Relaxed structures from a DFT study of these cases:
- an O vacancy with added 2 H near the interface of amorphous Al2O3 on bixbyite In2O3(001)
- an O vacancy near the interface of amorphous Al2O3 on bixbyite In2O3(001)

They can include metastable forms and reference structures, such as a clean host or a free molecule. Learned potentials proposed many of the starting structures, and made any amorphous part.

A periodic cell (Al44In48O137, charge +2), relaxed in r2SCAN:
229
Lattice="10.1571 0 0 0 10.1571 0 0 0 26.5713" pbc="T T T"
O 6.994 1.188 -0.002
O 9.669 3.287 0.004
O 6.535 4.104 0.1
O 3.932 9.338 0.331
In 2.648 7.794 1.017
In 7.881 2.701 1.147
In 10.128 5.004 1.101
In 0.208 9.823 1.083
In 2.9 2.719 1.154
In 5.284 5.444 1.233
In 7.608 7.749 1.195
In 5.333 0.5 1.292
O 1.23 6.371 2.034
O 9.34 1.258 2.074
O 6.338 9.077 2.186
O 1.413 3.67 2.299
O 4.242 3.993 2.268
O 3.982 6.769 2.337
O 1.714 9.149 2.421
O 3.713 1.286 2.549
O 8.752 4.139 2.495
O 6.771 6.306 2.519
O 9.103 8.654 2.476
O 6.537 1.736 2.643
In 2.689 5.206 3.325
In 7.856 0.132 3.374
In 10.038 2.692 3.631
In 5.537 7.744 3.717
In 0.498 7.757 3.673
In 4.957 2.654 3.812
In 2.692 0.159 4.018
In 7.792 5.234 4.093
O 1.401 1.777 4.761
O 6.467 3.688 4.848
O 1.736 6.365 4.822
O 9.117 6.82 4.795
O 4.016 8.722 4.755
O 8.802 1.301 4.854
O 3.664 4.137 4.908
O 6.81 9.197 4.873
O 9.266 4.041 5.214
O 1.27 9.141 5.201
O 4.11 1.334 5.294
O 6.343 6.445 5.255
In 0.18 0.528 6.232
In 7.82 2.72 6.248
In 0.171 5.596 6.243
In 2.693 7.794 6.232
In 7.781 7.8 6.246
In 5.255 9.982 6.246
In 2.711 2.724 6.261
In 5.244 4.912 6.279
O 6.371 1.389 7.18
O 1.293 4.071 7.215
O 4.115 6.462 7.198
O 9.212 9.146 7.177
O 3.659 9.229 7.546
O 1.737 1.299 7.565
O 9.151 1.757 7.641
O 6.84 4.151 7.566
O 8.758 6.377 7.556
O 1.355 6.84 7.627
O 6.433 8.772 7.641
O 4.055 3.687 7.681
In 7.78 0.196 8.425
In 2.706 5.272 8.461
In 0.519 2.734 8.79
In 5.605 2.733 8.803
In 4.883 7.823 8.78
In 9.978 7.815 8.78
In 2.702 0.198 9.121
In 7.793 5.28 9.12
O 4.034 1.773 9.94
O 9.14 3.7 9.887
O 6.443 6.861 9.851
O 1.356 8.791 9.891
O 8.751 9.245 9.945
O 6.821 1.319 9.952
O 1.734 4.161 9.998
O 3.657 6.419 9.977
O 6.388 4.103 10.321
O 9.22 6.471 10.339
O 4.112 9.191 10.325
O 1.276 1.397 10.356
In 5.214 0.574 11.345
In 7.815 2.756 11.305
In 0.166 4.923 11.33
In 5.279 5.652 11.311
In 7.749 7.832 11.303
In 2.702 7.864 11.32
In 0.139 10.037 11.322
In 2.699 2.722 11.369
O 4.154 4.085 12.194
O 6.304 9.179 12.246
O 9.211 1.419 12.397
O 1.258 6.477 12.356
O 6.442 1.861 12.641
O 6.828 6.41 12.632
O 8.785 4.168 12.674
O 4.05 6.931 12.704
O 9.114 8.809 12.661
O 1.7 9.24 12.674
O 1.391 3.698 12.787
O 3.641 1.363 12.868
In 7.697 0.187 13.444
In 2.758 5.327 13.412
In 0.42 7.785 13.82
In 4.954 2.813 13.856
In 10.012 2.788 13.956
In 5.524 7.815 13.951
In 7.909 5.37 14.187
In 2.562 0.129 14.292
O 3.937 4.396 14.856
O 8.952 7.036 14.925
O 6.987 9.031 14.896
O 4.163 9.136 15.036
O 1.091 1.481 15.13
O 6.75 3.643 15.085
O 8.7 1.186 15.223
O 5.817 1.34 15.212
O 6.156 6.244 15.295
O 2.118 6.345 15.263
O 9.381 4.218 15.403
O 1.119 8.97 15.459
Al 7.28 2.077 15.809
Al 7.993 8.128 15.955
Al 10.142 0.236 16.122
Al 4.777 0.261 16.093
Al 5.994 4.79 16.229
Al 3.105 5.032 16.312
O 3.364 1.277 16.366
O 1.664 3.963 16.484
Al 1.721 7.415 16.663
Al 1.909 2.169 16.783
Al 0.104 4.847 16.78
O 9.13 9.112 16.939
O 4.645 4.144 17.181
O 0.193 6.574 17.283
O 7.447 4.93 17.393
O 7.041 7.694 17.38
O 0.602 1.159 17.571
O 7.352 2.147 17.587
O 3.055 6.31 17.607
O 5.646 10.05 17.555
O 1.442 8.621 18.005
Al 9.848 8.155 18.345
Al 8.021 3.574 18.435
O 9.795 4.032 18.407
Al 7.443 6.358 18.398
Al 5.871 8.501 18.488
O 2.41 2.845 18.571
Al 4.138 3.248 18.593
Al 6.553 0.922 18.731
O 4.197 8.269 18.993
Al 0.726 0.751 19.298
Al 3.827 6.452 19.29
O 5.931 6.525 19.262
Al 2.576 8.795 19.308
O 5.022 1.881 19.426
Al 1.077 3.614 19.5
O 8.755 6.974 19.461
O 6.838 9.476 19.597
O 9.74 9.543 19.648
O 4.19 4.602 19.72
O 2.423 0.318 19.797
O 6.94 3.976 19.764
O 7.721 1.499 20.096
O 2.184 7.289 20.134
O 0.257 2.209 20.251
Al 5.883 5.31 20.626
O 1.797 4.731 20.696
Al 8.239 9.893 20.669
Al 3.917 1.036 20.778
Al 6.474 2.597 20.941
O 4.364 6.36 21.217
Al 8.462 6.822 21.257
Al 1.49 6.346 21.428
Al 3.592 4.224 21.462
Al 9.247 2.311 21.648
O 3.054 2.429 21.561
O 5.528 1.23 21.766
O 5.404 3.951 21.802
O 7.175 5.778 21.798
O 7.888 8.433 21.808
O 3.689 9.499 21.774
O 9.95 6.16 22.003
O 9.149 0.572 22.079
O 7.729 3.013 22.166
Al 3.946 7.749 22.174
O 0.178 3.386 22.657
O 2.315 7.279 22.757
Al 1.876 2.803 22.963
O 1.472 0.963 23.082
Al 6.786 4.262 23.126
O 2.878 4.418 23.095
Al 2.92 10.144 23.206
Al 6.976 8.375 23.336
Al 10.129 0.071 23.442
Al 9.859 4.963 23.418
Al 5.702 1.213 23.506
O 5.229 7.872 23.471
O 0.08 8.547 23.964
O 6.906 10.068 24.025
O 4.085 0.892 24.141
O 6.048 2.776 24.209
O 8.294 4.735 24.169
O 5.848 5.327 24.347
O 7.861 7.366 24.468
Al 1.729 7.617 24.493
O 0.874 5.773 24.56
O 2.576 9.21 24.618
O 1.682 3.127 24.786
Al 2.52 4.84 24.798
O 9.495 1.038 24.855
Al 4.939 6.751 24.859
O 3.204 6.613 25.206
Al 7.933 0.345 25.424
Al 7.379 5.75 25.35
Al 9.41 7.754 25.4
Al 0.487 2.192 25.641
Al 3.28 0.348 25.745
Al 5.226 3.28 25.677
O 3.739 4.268 26.074
O 6.009 6.849 26.332
O 0.919 7.973 26.276
O 8.63 9.127 26.337
O 1.645 1.086 26.542
O 4.346 1.811 26.454
O 8.757 6.329 26.552

A periodic cell (Al44In48O137), relaxed in r2SCAN:
229
Lattice="10.1571 0 0 0 10.1571 0 0 0 26.5713" pbc="T T T"
O 8.854 6.355 0.002
O 6.494 4.098 0.085
O 3.852 9.584 0.296
In 2.717 7.907 1.015
In 7.841 2.703 1.117
In 0.075 4.908 1.102
In 0.189 9.879 1.052
In 5.295 0.606 1.226
In 2.695 2.745 1.184
In 7.627 7.784 1.161
In 5.396 5.474 1.308
O 1.254 6.436 2.036
O 9.313 1.27 2.062
O 4.155 4.062 2.144
O 6.303 9.122 2.114
O 4.034 6.837 2.326
O 1.706 9.234 2.392
O 3.648 1.357 2.506
O 8.716 4.138 2.472
O 6.829 6.372 2.533
O 9.089 8.688 2.454
O 6.49 1.772 2.601
O 1.346 3.667 2.576
In 7.816 0.141 3.328
In 2.663 5.263 3.302
In 0.479 7.76 3.627
In 4.896 2.705 3.744
In 9.976 2.694 3.674
In 5.525 7.792 3.69
In 2.66 0.183 4.002
In 7.789 5.233 4.078
O 3.985 8.745 4.75
O 8.739 1.284 4.847
O 1.345 1.733 4.803
O 6.428 3.691 4.809
O 1.714 6.371 4.839
O 9.103 6.822 4.784
O 3.646 4.152 4.87
O 6.785 9.21 4.851
O 9.205 4.035 5.245
O 6.308 6.45 5.233
O 1.234 9.121 5.18
O 4.093 1.356 5.254
In 0.14 0.496 6.21
In 2.672 2.717 6.22
In 7.759 2.698 6.22
In 5.205 4.913 6.237
In 0.148 5.593 6.216
In 2.655 7.791 6.208
In 7.75 7.786 6.21
In 5.21 9.978 6.212
O 6.319 1.364 7.183
O 1.253 4.055 7.197
O 4.078 6.445 7.204
O 9.178 9.118 7.181
O 6.773 4.119 7.546
O 8.719 6.355 7.545
O 3.626 9.213 7.545
O 1.7 1.282 7.566
O 9.091 1.722 7.626
O 1.33 6.826 7.639
O 6.398 8.749 7.623
O 4.001 3.668 7.664
In 7.739 0.161 8.395
In 2.664 5.25 8.434
In 0.473 2.701 8.739
In 4.849 7.794 8.746
In 5.535 2.688 8.758
In 9.937 7.781 8.753
In 2.648 0.16 9.097
In 7.747 5.23 9.07
O 6.388 6.802 9.841
O 9.083 3.647 9.852
O 1.306 8.752 9.912
O 6.752 1.245 9.955
O 3.991 1.724 9.956
O 1.695 4.128 9.979
O 3.617 6.37 10.01
O 8.692 9.21 9.951
O 6.328 4.033 10.299
O 9.161 6.435 10.326
O 4.067 9.14 10.326
O 1.217 1.362 10.355
In 5.175 0.504 11.324
In 2.646 2.679 11.319
In 7.736 2.67 11.252
In 0.103 4.88 11.258
In 5.22 5.571 11.257
In 2.669 7.828 11.313
In 7.696 7.777 11.252
In 0.088 9.988 11.293
O 4.118 4.019 12.223
O 1.218 6.424 12.329
O 6.216 9.075 12.28
O 9.128 1.331 12.39
O 8.676 4.098 12.579
O 6.767 6.333 12.611
O 6.385 1.768 12.687
O 1.32 3.643 12.732
O 9.055 8.731 12.666
O 1.669 9.21 12.705
O 3.965 6.895 12.807
O 3.578 1.31 12.915
In 2.673 5.239 13.341
In 7.628 0.061 13.422
In 9.9 2.751 13.835
In 0.399 7.763 13.788
In 4.885 2.732 13.879
In 5.557 7.614 13.943
In 7.821 5.258 14.12
In 2.453 0.21 14.303
O 3.733 4.347 14.857
O 6.963 8.823 14.911
O 9.01 6.879 14.953
O 0.944 1.558 15.107
O 8.55 1.04 15.221
O 6.613 3.4 15.161
O 9.388 4.272 15.192
O 5.587 1.019 15.265
O 6.118 6.01 15.284
O 1.593 6.446 15.305
O 1.084 9.088 15.432
O 3.715 8.738 15.624
Al 7.059 1.792 15.818
Al 8.061 8.006 15.986
Al 10.024 0.238 16.052
Al 0.23 5.403 16.086
Al 4.553 0.039 16.309
Al 6.048 4.633 16.344
O 3.184 1.184 16.355
Al 3.099 4.83 16.411
Al 2.28 7.827 16.365
O 1.517 4.033 16.484
Al 1.757 2.223 16.738
O 9.194 9.033 16.936
O 4.581 4.002 17.194
O 7.451 4.705 17.43
O 2.962 6.284 17.433
O 9.741 6.381 17.442
O 7.185 7.482 17.387
O 0.557 1.09 17.502
O 7.192 1.889 17.575
O 5.502 9.737 17.697
O 1.61 8.572 18.068
Al 7.976 6.177 18.326
Al 9.905 7.98 18.346
Al 7.904 3.305 18.445
O 2.347 2.764 18.512
Al 4.101 3.103 18.649
Al 6.018 8.066 18.63
Al 6.491 0.68 18.738
Al 1.065 0.118 18.821
O 9.566 3.513 18.757
O 4.304 7.744 19.048
Al 3.203 6.073 19.264
O 5.01 1.697 19.368
Al 0.987 3.612 19.425
O 6.501 6.442 19.401
Al 2.895 8.629 19.479
O 6.921 9.312 19.606
O 9.856 9.44 19.557
O 2.627 0.193 19.682
O 6.799 3.76 19.735
O 4.178 4.518 19.714
O 9.031 6.977 19.652
O 1.7 5.13 19.9
O 7.83 1.398 20.05
O 2.293 7.332 20.42
Al 6.063 5.27 20.62
Al 8.363 9.591 20.637
Al 4.068 0.942 20.768
Al 6.553 2.527 21
O 0.55 2.707 20.974
Al 9.099 2.027 21.221
O 4.506 6.102 21.425
Al 8.653 6.655 21.366
O 3.271 2.39 21.48
Al 3.89 4.21 21.533
Al 1.666 6.081 21.585
O 5.667 1.131 21.734
O 3.801 9.416 21.727
O 7.406 5.543 21.795
O 9.247 0.404 21.919
O 5.574 3.841 21.866
O 7.957 8.257 21.855
O 7.933 2.904 22.132
O 10.121 5.915 22.136
Al 4.041 7.603 22.222
Al 1.702 2.74 22.368
O 2.359 4.533 22.353
O 1.528 0.944 22.877
O 2.471 7.206 22.922
Al 3 0.015 23.128
Al 7.079 4.211 23.129
Al 0.031 0.07 23.373
Al 7 8.265 23.386
Al 5.801 1.172 23.496
O 5.266 7.737 23.539
Al 10.127 4.948 23.689
O 0.749 3.297 23.866
O 0.158 8.569 23.93
O 4.144 0.977 24.044
O 6.932 9.99 23.985
O 6.259 2.717 24.168
O 8.519 4.668 24.238
O 6.201 5.352 24.211
O 8.011 7.341 24.463
Al 1.792 7.796 24.541
O 2.592 9.37 24.577
O 9.457 1.036 24.709
O 0.957 6.024 24.706
Al 4.945 6.415 24.88
O 4.085 4.641 25.138
Al 7.542 5.765 25.341
Al 7.941 0.349 25.379
Al 0.348 2.382 25.395
Al 2.463 5.261 25.379
Al 9.5 7.785 25.42
Al 5.301 3.353 25.511
O 3.231 6.903 25.561
Al 3.254 0.57 25.663
O 1.634 1.356 26.224
O 6.073 6.758 26.297
O 0.936 8.189 26.308
O 8.631 9.151 26.297
O 4.267 2.087 26.357
O 6.949 1.172 26.503
O 9.492 3.238 26.506
O 1.786 4.217 26.543

A periodic cell (Al44In48O137, charge -2), relaxed in r2SCAN:
229
Lattice="10.1571 0 0 0 10.1571 0 0 0 26.5713" pbc="T T T"
O 6.492 4.044 0.083
O 1.938 4.49 0.211
O 3.878 9.467 0.316
In 2.667 7.768 0.949
In 7.862 2.693 1.118
In 0.087 4.949 1.092
In 7.612 7.753 1.14
In 0.207 9.835 1.062
In 5.281 0.565 1.247
In 2.705 2.793 1.229
In 5.363 5.438 1.266
O 9.308 1.246 2.069
O 1.204 6.443 2.116
O 6.31 9.094 2.115
O 4.203 4.029 2.205
O 4.01 6.793 2.31
O 9.079 8.66 2.444
O 1.722 9.172 2.384
O 3.655 1.338 2.522
O 8.729 4.136 2.467
O 6.805 6.341 2.512
O 6.499 1.744 2.602
O 1.359 3.651 2.65
In 7.825 0.122 3.327
In 2.662 5.252 3.321
In 9.976 2.677 3.683
In 0.478 7.761 3.65
In 5.515 7.763 3.674
In 4.917 2.678 3.764
In 2.661 0.156 3.988
In 7.793 5.226 4.066
O 3.993 8.728 4.749
O 1.351 1.71 4.819
O 6.444 3.678 4.823
O 9.103 6.814 4.795
O 6.786 9.194 4.847
O 8.743 1.27 4.861
O 3.657 4.14 4.896
O 1.725 6.359 4.873
O 6.317 6.439 5.228
O 1.243 9.112 5.195
O 4.098 1.339 5.266
O 9.212 4.03 5.251
In 0.153 0.494 6.225
In 2.684 2.707 6.229
In 7.775 2.696 6.235
In 5.219 4.905 6.244
In 0.157 5.585 6.227
In 2.669 7.782 6.219
In 7.755 7.781 6.214
In 5.226 9.972 6.212
O 6.332 1.365 7.193
O 1.265 4.048 7.214
O 4.099 6.444 7.203
O 9.186 9.119 7.187
O 3.642 9.211 7.548
O 1.715 1.28 7.582
O 9.111 1.729 7.646
O 6.796 4.127 7.564
O 8.733 6.358 7.557
O 6.413 8.751 7.628
O 4.02 3.665 7.678
O 1.342 6.82 7.655
In 7.753 0.167 8.41
In 2.683 5.245 8.443
In 0.496 2.703 8.766
In 5.568 2.705 8.782
In 4.866 7.795 8.753
In 9.952 7.786 8.766
In 2.678 0.168 9.107
In 7.771 5.246 9.094
O 4.015 1.736 9.949
O 9.116 3.664 9.886
O 6.417 6.827 9.85
O 1.327 8.761 9.906
O 6.793 1.278 9.965
O 1.716 4.131 10.005
O 3.637 6.379 9.983
O 8.719 9.218 9.955
O 6.372 4.062 10.323
O 9.192 6.441 10.348
O 4.091 9.151 10.33
O 1.249 1.368 10.369
In 5.198 0.53 11.329
In 7.789 2.711 11.289
In 0.141 4.884 11.306
In 5.251 5.608 11.284
In 2.681 7.821 11.303
In 7.724 7.794 11.282
In 0.116 10.001 11.307
In 2.676 2.681 11.353
O 4.145 4.033 12.189
O 6.276 9.131 12.26
O 9.187 1.374 12.409
O 1.231 6.43 12.36
O 6.801 6.371 12.632
O 6.431 1.813 12.665
O 8.763 4.12 12.669
O 4.026 6.883 12.707
O 9.085 8.771 12.665
O 1.674 9.19 12.683
O 1.369 3.649 12.786
O 3.624 1.305 12.876
In 7.678 0.132 13.437
In 2.738 5.274 13.381
In 0.39 7.742 13.801
In 4.925 2.748 13.855
In 9.998 2.734 13.935
In 5.515 7.758 13.935
In 7.883 5.321 14.162
In 2.563 0.062 14.286
O 3.848 4.28 14.831
O 8.918 6.991 14.912
O 6.968 8.983 14.914
O 4.15 9.041 15.04
O 1.072 1.411 15.118
O 6.729 3.583 15.102
O 8.684 1.123 15.236
O 5.791 1.262 15.239
O 6.117 6.174 15.287
O 2.124 6.28 15.256
O 9.348 4.16 15.383
O 1.102 8.896 15.466
Al 7.257 2.009 15.792
Al 7.989 8.085 15.965
Al 4.774 0.145 16.11
Al 10.136 0.177 16.114
O 3.35 1.17 16.329
Al 6.022 4.749 16.255
Al 3.061 4.945 16.286
O 1.62 3.872 16.453
Al 1.679 7.327 16.652
Al 1.913 2.086 16.753
Al 0.075 4.771 16.758
O 9.135 9.062 16.949
O 4.64 4.091 17.134
O 0.137 6.504 17.235
O 7.46 4.89 17.409
O 7.055 7.627 17.382
O 0.618 1.084 17.56
O 7.308 2.067 17.567
O 2.892 6.154 17.629
O 5.58 9.907 17.605
O 1.476 8.514 18.018
Al 7.994 3.486 18.417
O 9.762 3.915 18.362
Al 7.581 6.336 18.409
Al 9.886 8.135 18.366
O 2.449 2.761 18.504
Al 4.165 3.199 18.559
Al 5.853 8.318 18.592
Al 6.529 0.826 18.712
O 4.143 8.032 19.012
Al 0.74 0.788 19.325
O 5.035 1.827 19.393
Al 1.061 3.498 19.44
Al 3.387 6.247 19.379
O 6.196 6.604 19.409
Al 2.579 8.728 19.361
O 8.893 6.964 19.456
O 4.283 4.575 19.647
O 6.83 9.432 19.613
O 9.763 9.539 19.621
O 6.916 3.908 19.721
O 2.452 0.279 19.785
O 7.769 1.471 20.05
O 1.879 4.832 20.282
O 2.088 7.301 20.269
Al 5.929 5.312 20.596
Al 8.26 9.812 20.661
Al 3.932 1.008 20.77
Al 6.457 2.573 20.912
O 4.28 6.27 21.206
Al 8.563 6.772 21.256
Al 3.658 4.25 21.398
Al 9.206 2.258 21.452
O 3.092 2.475 21.491
Al 1.653 6.159 21.623
O 5.536 1.214 21.727
O 7.301 5.669 21.724
O 5.422 3.943 21.778
O 7.904 8.365 21.795
O 3.742 9.492 21.764
O 9.19 0.545 21.988
O 10.046 6.102 21.984
O 7.736 2.937 22.098
Al 3.988 7.72 22.196
O 0.142 3.373 22.367
O 2.487 4.676 22.698
Al 1.806 2.846 22.78
O 2.385 7.361 22.833
O 1.498 0.97 22.921
Al 6.934 4.222 23.083
Al 2.934 10.149 23.191
Al 6.947 8.282 23.342
Al 0.005 0.092 23.391
Al 9.963 4.922 23.377
Al 5.737 1.18 23.475
O 5.225 7.737 23.473
O 0.101 8.584 23.925
O 6.91 10.016 23.962
O 4.109 0.922 24.101
O 6.162 2.728 24.148
O 8.437 4.646 24.144
O 6.129 5.387 24.147
O 7.956 7.349 24.412
O 1.571 3.178 24.535
O 0.838 5.883 24.522
Al 1.747 7.704 24.526
O 2.5 9.347 24.638
O 9.483 1.069 24.756
Al 4.829 6.332 24.882
Al 2.319 4.881 25.108
O 4.098 4.56 25.247
Al 7.488 5.77 25.265
Al 7.929 0.353 25.369
O 3.129 6.787 25.396
Al 9.449 7.758 25.375
Al 0.453 2.264 25.57
Al 5.268 3.267 25.567
Al 3.23 0.477 25.74
O 6.013 6.723 26.263
O 0.884 8.057 26.282
O 8.613 9.141 26.276
O 4.223 2.007 26.409
O 1.601 1.183 26.48
O 6.933 1.181 26.489
O 9.568 3.232 26.543
O 8.791 6.333 26.522

A periodic cell (Al44In48O137, charge +2), relaxed in r2SCAN:
229
Lattice="10.1571 0 0 0 10.1571 0 0 0 26.5713" pbc="T T T"
O 1.812 4.266 0.025
O 8.861 6.357 0.017
O 6.472 4.071 0.127
O 3.844 9.592 0.323
In 2.716 7.911 1.014
In 0.189 9.882 1.049
In 7.843 2.701 1.117
In 0.073 4.915 1.101
In 5.296 0.615 1.227
In 2.695 2.752 1.187
In 7.62 7.785 1.154
In 5.386 5.473 1.305
O 9.318 1.266 2.081
O 1.243 6.439 2.065
O 6.3 9.125 2.127
O 4.15 4.073 2.173
O 4.026 6.841 2.342
O 1.699 9.236 2.412
O 3.644 1.365 2.526
O 8.716 4.137 2.487
O 6.817 6.377 2.545
O 9.08 8.688 2.469
O 6.487 1.771 2.62
O 1.346 3.662 2.602
In 7.812 0.142 3.324
In 2.652 5.265 3.305
In 0.474 7.766 3.628
In 4.889 2.708 3.746
In 9.967 2.697 3.676
In 5.521 7.797 3.685
In 2.651 0.188 4.006
In 7.781 5.238 4.076
O 1.332 1.735 4.822
O 6.416 3.698 4.819
O 9.097 6.827 4.796
O 3.983 8.747 4.762
O 8.728 1.289 4.856
O 3.636 4.157 4.888
O 1.709 6.376 4.854
O 6.779 9.214 4.86
O 6.298 6.456 5.245
O 1.229 9.127 5.196
O 4.081 1.359 5.269
O 9.192 4.041 5.259
In 0.128 0.504 6.213
In 2.662 2.723 6.224
In 7.749 2.703 6.221
In 5.195 4.916 6.24
In 0.137 5.602 6.218
In 2.646 7.795 6.212
In 7.738 7.791 6.211
In 5.201 9.979 6.211
O 6.309 1.369 7.182
O 1.243 4.064 7.199
O 4.066 6.449 7.21
O 9.165 9.126 7.181
O 1.689 1.29 7.577
O 9.082 1.728 7.631
O 6.763 4.124 7.552
O 8.704 6.364 7.552
O 1.314 6.833 7.645
O 6.382 8.754 7.628
O 3.613 9.217 7.552
O 3.992 3.674 7.671
In 7.726 0.168 8.395
In 2.652 5.257 8.435
In 0.463 2.709 8.744
In 5.528 2.696 8.761
In 4.833 7.802 8.753
In 9.916 7.787 8.758
In 2.633 0.167 9.104
In 7.729 5.241 9.078
O 9.069 3.656 9.849
O 6.369 6.814 9.845
O 6.738 1.258 9.946
O 1.288 8.759 9.907
O 8.675 9.212 9.944
O 3.977 1.731 9.951
O 1.68 4.134 9.973
O 3.601 6.382 10.005
O 6.31 4.049 10.297
O 9.142 6.439 10.328
O 4.046 9.15 10.328
O 1.206 1.367 10.358
In 5.159 0.515 11.325
In 2.635 2.69 11.324
In 7.719 2.684 11.254
In 0.087 4.883 11.266
In 5.2 5.584 11.271
In 2.649 7.832 11.317
In 7.677 7.784 11.265
In 0.072 9.995 11.296
O 4.093 4.032 12.215
O 1.206 6.431 12.313
O 6.199 9.087 12.271
O 9.104 1.342 12.372
O 8.658 4.108 12.573
O 6.741 6.344 12.611
O 6.363 1.779 12.666
O 1.299 3.65 12.72
O 9.044 8.75 12.65
O 1.658 9.216 12.692
O 3.949 6.894 12.8
O 3.569 1.315 12.898
In 7.603 0.068 13.427
In 2.644 5.247 13.364
In 9.88 2.751 13.84
In 0.382 7.766 13.793
In 4.879 2.734 13.886
In 5.523 7.61 13.972
In 7.815 5.276 14.127
In 2.45 0.211 14.3
O 3.731 4.325 14.841
O 8.946 6.935 14.886
O 6.913 8.845 14.915
O 0.936 1.554 15.083
O 6.628 3.407 15.14
O 5.591 1.037 15.239
O 8.549 1.046 15.194
O 9.407 4.302 15.167
O 6.096 5.998 15.279
O 1.58 6.437 15.262
O 1.094 9.081 15.414
O 3.739 8.713 15.569
Al 7.065 1.801 15.815
Al 10.027 0.232 16.041
Al 8.038 8.025 15.974
Al 0.28 5.354 16.115
Al 4.577 0.019 16.278
O 3.185 1.151 16.291
Al 2.292 7.805 16.347
Al 6.073 4.625 16.351
Al 3.139 4.787 16.419
O 1.545 4.009 16.461
Al 1.775 2.2 16.731
O 9.19 9.035 16.911
O 4.608 3.971 17.185
O 7.474 4.691 17.424
O 2.967 6.261 17.401
O 9.755 6.384 17.4
O 7.186 7.467 17.373
O 0.577 1.071 17.485
O 7.203 1.885 17.566
O 5.513 9.733 17.674
O 1.623 8.557 18.043
Al 7.986 6.168 18.317
Al 9.915 7.971 18.326
O 2.372 2.75 18.49
Al 7.929 3.29 18.452
Al 6.029 8.054 18.625
Al 6.5 0.674 18.73
Al 4.125 3.09 18.66
O 9.601 3.503 18.716
Al 1.075 0.105 18.816
O 4.309 7.725 19.014
Al 3.218 6.064 19.253
O 5.026 1.683 19.366
Al 1.006 3.596 19.422
O 6.518 6.436 19.398
Al 2.907 8.615 19.459
O 9.863 9.426 19.538
O 9.052 6.956 19.631
O 6.93 9.307 19.594
O 2.64 0.178 19.67
O 6.822 3.756 19.737
O 4.197 4.513 19.706
O 1.72 5.118 19.887
O 7.849 1.398 20.043
O 2.311 7.324 20.412
Al 6.08 5.267 20.624
Al 8.374 9.583 20.627
Al 4.082 0.93 20.769
Al 6.568 2.522 21.002
O 0.558 2.704 20.972
Al 9.111 2.016 21.227
O 4.52 6.098 21.421
Al 8.668 6.645 21.351
O 3.281 2.383 21.473
Al 3.904 4.206 21.531
Al 1.681 6.075 21.575
O 5.679 1.128 21.736
O 3.813 9.415 21.737
O 7.42 5.541 21.805
O 7.972 8.248 21.846
O 9.261 0.39 21.913
O 5.588 3.837 21.87
O 7.946 2.893 22.141
O 10.138 5.914 22.133
Al 4.054 7.599 22.221
Al 1.715 2.739 22.368
O 2.37 4.529 22.35
O 1.536 0.946 22.891
O 2.486 7.2 22.924
Al 3.012 0.018 23.135
Al 7.094 4.205 23.133
Al 0.04 0.065 23.371
Al 7.013 8.261 23.376
Al 5.808 1.17 23.496
O 5.281 7.724 23.543
Al 10.145 4.952 23.686
O 0.771 3.303 23.884
O 0.174 8.57 23.946
O 6.935 9.984 23.989
O 4.152 0.982 24.059
O 6.273 2.708 24.184
O 8.54 4.67 24.246
O 6.215 5.337 24.235
O 8.022 7.352 24.473
Al 1.807 7.797 24.531
O 2.602 9.371 24.588
O 9.459 1.027 24.713
O 0.961 6.035 24.721
Al 4.957 6.415 24.882
O 4.09 4.646 25.151
Al 7.567 5.779 25.328
Al 7.94 0.341 25.379
Al 0.338 2.371 25.39
Al 2.47 5.27 25.388
Al 9.517 7.788 25.426
Al 5.303 3.354 25.512
O 3.24 6.911 25.579
Al 3.254 0.569 25.67
O 1.625 1.357 26.255
O 6.084 6.757 26.314
O 0.941 8.205 26.337
O 8.639 9.15 26.313
O 4.263 2.087 26.375
O 6.963 1.155 26.527
O 9.509 3.233 26.525
